How well do first-principles methods describe β-NaAlO2?

Formation energy. Calculations give -2.673 eV/atom with HSE06, -2.563 eV/atom with PBE, -2.841 eV/atom with r2SCAN+rVV10, -2.833 eV/atom with r2SCANh, -2.84 eV/atom with the RPA on formation and cohesion (on PBEsol's orbitals), -2.595 eV/atom with PBEsol and -2.814 eV/atom with r2SCAN. Experiment gives -273 kcal/mol, or -2.96 eV/atom (formation enthalpy, 298 K), -1136 kJ/mol, or -2.9434 eV/atom (formation enthalpy, 298 K) and -1137.3 kJ/mol, or -2.9468 eV/atom (formation enthalpy, 298 K).

Density. Calculations give 2.77 g/cm³ with r2SCAN, 2.8 g/cm³ with r2SCAN+rVV10, 2.79 g/cm³ with r2SCANh, 2.654 g/cm³ with PBE, 2.76 g/cm³ with HSE06 and 2.75 g/cm³ with PBEsol. Experiment gives 2.754 g/cm³ (orthorhombic) and 2.693 g/cm³ (β).